Calculated properties

Ca₂Fe₂Cu intermetallic (Immm, orthorhombic) by PBEsol+DMFT (remark: not the ground state) => maximum dynamically screened moment of a d shell in the paramagnetic state 1.889 μ_B, max. instantaneous d moment 2.288 μ_B, quasiparticle mass enhancement factor m*/mb 6.227
Sn3Bi2Se3Te3 (C2/m) by MACE-MPA-0 (machine-learned potential) => frequency of the lowest Γ-point optical mode (negative values denote imaginary frequencies) -44.81 cm^-1
V2Ru (I4/mmm) by DFT-LDA (remark: without LO-TO splitting) => ω_max(Γ) 360 cm^-1
L12 Ni3Pt (Pm-3m) by EAM (force field) => aggregate compressional wave velocity VP 4.757 km s⁻¹, polycrystalline shear wave velocity 2.283 km s⁻¹, ΘD (elastic) 339.0 K